Simulation summary

W4Mn5Cr3Ge2Si2 in Fmm2 was studied in r2SCAN, where its ρ equals 11.35 g/cm^3, its average distance from each atom to its closest neighbor equals 2.516 Å, its a-axis lattice constant equals 8.440 Å, its lattice constant b equals 8.442 Å, its c equals 11.23 Å and its mean Mn–neighbor distance (14 nearest neighbors) equals 2.702 Å.

Ag2CdSnS2Se2 in P1 was studied in HSE06, where its ρ equals 5.236 g/cm^3, its average distance from each atom to its closest neighbor equals 2.490 Å, its a-axis lattice constant equals 7.462 Å, its lattice constant b equals 8.283 Å, its c equals 11.10 Å and its mean Cd–neighbor distance (4 nearest neighbors) equals 2.623 Å.

NiCoMn2 in C2/m was studied in PBEsol, where its ρ equals 9.326 g/cm^3, its average distance from each atom to its closest neighbor equals 2.377 Å, its a-axis lattice constant equals 7.825 Å, its lattice constant b equals 4.813 Å, its c equals 5.807 Å and its conventional-cell β equals 132.2 degrees.

Within r2SCAN, Hf3SiO8 in Immm is found to have a ρ of 8.551 g/cm^3, an average distance from each atom to its closest neighbor of 1.908 Å and a mean Hf–neighbor distance (6 nearest neighbors) of 2.070 Å.

Within HSE06, Ba2SO5 in C2 is found to have a ρ of 4.378 g/cm^3, an average distance from each atom to its closest neighbor of 1.811 Å, an a-axis lattice constant of 6.673 Å, a lattice constant b of 6.810 Å, a c of 6.457 Å and a conventional-cell β of 91.25 degrees.

Within r²SCAN+D3(BJ), Hf2Nb2Se3STe4 in P1 is found to have a ρ of 7.083 g/cm^3, an average distance from each atom to its closest neighbor of 2.640 Å, an a-axis lattice constant of 7.371 Å, a lattice constant b of 7.401 Å, a c of 7.429 Å and a mean Se–neighbor distance (3 nearest neighbors) of 2.625 Å.

Ga4Zr4TiHf in P4/m was studied in r2SCAN, where its ρ equals 7.457 g/cm^3, its average distance from each atom to its closest neighbor equals 2.679 Å, its a-axis lattice constant equals 7.156 Å, its c equals 3.784 Å, its mean Hf–neighbor distance (4 nearest neighbors) equals 2.833 Å and its mean Ti–neighbor distance (4 nearest neighbors) equals 2.830 Å.

Within r2SCAN, Pd4Se5S3 in R3 is found to have a ρ of 6.617 g/cm^3, an average distance from each atom to its closest neighbor of 2.352 Å, an a-axis lattice constant of 8.659 Å, a c of 10.63 Å, a mean Se–neighbor distance (4 nearest neighbors) of 2.522 Å and a mean S–neighbor distance (4 nearest neighbors) of 2.466 Å.

Within r2SCAN, CrMo3Fe16Rh4 in P-43m (remark: doubtful) is found to have a ρ of 8.928 g/cm^3, an average distance from each atom to its closest neighbor of 2.507 Å, an a-axis lattice constant of 6.738 Å, a mean Cr–neighbor distance (16 nearest neighbors) of 2.820 Å and a mean Mo–neighbor distance (16 nearest neighbors) of 2.826 Å.

Within r2SCAN, VMo3N4 in P-6m2 is found to have a ρ of 8.419 g/cm^3, an average distance from each atom to its closest neighbor of 2.140 Å, an a-axis lattice constant of 5.676 Å, a c of 2.791 Å, a mean Mo–neighbor distance (6 nearest neighbors) of 2.164 Å and a mean V–neighbor distance (6 nearest neighbors) of 2.117 Å.

Within r2SCAN, Al4ScLa3O12 in Im-3m is found to have a ρ of 6.031 g/cm^3, an average distance from each atom to its closest neighbor of 2.025 Å, an a-axis lattice constant of 7.485 Å, a mean La–neighbor distance (12 nearest neighbors) of 2.658 Å and a mean Sc–neighbor distance (12 nearest neighbors) of 2.611 Å.

HfZrI2Br2Cl2 in C2 was studied in r²SCAN+D3(BJ), where its ρ equals 4.815 g/cm^3, its average distance from each atom to its closest neighbor equals 2.646 Å, its a-axis lattice constant equals 7.246 Å, its lattice constant b equals 11.59 Å, its c equals 6.196 Å and its conventional-cell β equals 90.37 degrees.

Within HSE06, Rb2ZrSb2 in Ibam is found to have a ρ of 3.812 g/cm^3, an average distance from each atom to its closest neighbor of 3.186 Å, an a-axis lattice constant of 8.055 Å, a lattice constant b of 15.01 Å, a c of 7.286 Å and a mean Zr–neighbor distance (4 nearest neighbors) of 2.815 Å.

Within PBEsol, Ru8Mn4SbAs3 in Pm-3m is found to have a ρ of 10.51 g/cm^3, an average distance from each atom to its closest neighbor of 2.574 Å, an a-axis lattice constant of 6.012 Å, a mean Sb–neighbor distance (8 nearest neighbors) of 2.663 Å and a mean As–neighbor distance (8 nearest neighbors) of 2.584 Å.

PuLa3Br12 in P-6 was studied in PBEsol, where its ρ equals 5.653 g/cm^3, its average distance from each atom to its closest neighbor equals 3.035 Å, its a-axis lattice constant equals 7.885 Å, its c equals 8.834 Å, its mean Pu–neighbor distance (9 nearest neighbors) equals 3.031 Å and its mean La–neighbor distance (9 nearest neighbors) equals 3.082 Å.

TaNb3C2 in Pmc21 was studied in r2SCAN, where its ρ equals 9.557 g/cm^3, its average distance from each atom to its closest neighbor equals 2.176 Å, its a-axis lattice constant equals 3.088 Å, its lattice constant b equals 4.967 Å, its c equals 10.96 Å and its mean Nb–neighbor distance (3 nearest neighbors) equals 2.194 Å.

Pt2NiPd5Ge4Si4 in I4mm was studied in PBEsol, where its ρ equals 9.926 g/cm^3, its average distance from each atom to its closest neighbor equals 2.455 Å, its a-axis lattice constant equals 4.793 Å, its c equals 20.15 Å, its mean Ni–neighbor distance (6 nearest neighbors) equals 2.519 Å and its mean Pd–neighbor distance (6 nearest neighbors) equals 2.548 Å.

NbTi2ScC4 in Imma was studied in r2SCAN, where its ρ equals 5.348 g/cm^3, its average distance from each atom to its closest neighbor equals 2.193 Å, its a-axis lattice constant equals 6.274 Å, its lattice constant b equals 8.859 Å, its c equals 6.292 Å and its mean Ti–neighbor distance (6 nearest neighbors) equals 2.196 Å.

Ni2CoW3Ti6 in Cmmm was studied in r2SCAN (remark: doubtful: the cells may be in different spin or electronic states, so their differences needn't come from the stated change), where its ρ equals 9.615 g/cm^3.

CrFePd3Pt3 in Amm2 was studied in r2SCAN, where its ρ equals 14.32 g/cm^3, its average distance from each atom to its closest neighbor equals 2.726 Å, its a-axis lattice constant equals 3.891 Å, its lattice constant b equals 7.753 Å, its c equals 7.780 Å and its mean Pt–neighbor distance (12 nearest neighbors) equals 2.747 Å.

AlRuCoNb2 in C2/c was studied in r2SCAN, where its ρ equals 8.078 g/cm^3, its average distance from each atom to its closest neighbor equals 2.429 Å, its a-axis lattice constant equals 8.341 Å, its lattice constant b equals 5.204 Å, its c equals 8.130 Å and its conventional-cell β equals 119.7 degrees.

Sn3GaPd2Sc6 in I4mm was studied in r2SCAN, where its ρ equals 6.127 g/cm^3, its average distance from each atom to its closest neighbor equals 2.931 Å, its a-axis lattice constant equals 4.626 Å, its c equals 23.01 Å, its mean Ga–neighbor distance (14 nearest neighbors) equals 3.210 Å and its mean Sn–neighbor distance (14 nearest neighbors) equals 3.276 Å.

MnK2I2Cl4 in I4/mmm was studied in r2SCAN, where its ρ equals 3.188 g/cm^3, its average distance from each atom to its closest neighbor equals 2.680 Å, its a-axis lattice constant equals 7.331 Å, its c equals 10.25 Å, its average distance between each Cl atom and its closest neighbour equals 2.273 Å and its average distance between each I atom and its closest neighbour equals 2.719 Å.

Within r2SCAN, Ba4Mg4Bi2SbAsH4 in Pm is found to have a ρ of 5.128 g/cm^3, an average distance from each atom to its closest neighbor of 2.731 Å, a lattice constant b of 4.626 Å, a c of 9.571 Å, a conventional-cell β of 90.03 degrees and a mean Sb–neighbor distance (4 nearest neighbors) of 2.884 Å.